Calculated properties

Hf2Ti2C3 (C2/m) by r2SCAN → net spin moment 0.0 μB per atom
Sr3Fe2O5Br2 (I4/mmm) by HSE06+D3 → formation energy -2.4 eV atom⁻¹